According to DFT (r2SCAN), Li replacing Al in aluminum nitride (AlN) (net spin 3 μB at charge +1 and 2 μB at charge 0, in a metastable form at charge 0) (remark: the spin is unsure; this method missed its lab check) has a transition level above valence band (+1/0) of 0.06 eV and a transition level below conduction band (+1/0) of 4.84 eV.

At the DFT (r2SCAN) level, interstitial O in amorphous In-Ga-Zn-O with an In:Ga:Zn atomic ratio of 3:1:1 (at a site where it rests at charge 0 as a peroxide ion, with O bonded to Zn at 1.97 Å, Ga at 2.04 Å, and O bonded to In at 2.09 Å, In at 2.19 Å) (remark: a learned potential made the glass; not checked against measurements, and a related check on crystals missed; one site in one model; includes a lasting rearrangement of the glass) shows a transition level above valence band (0/-2) of 0.73 eV.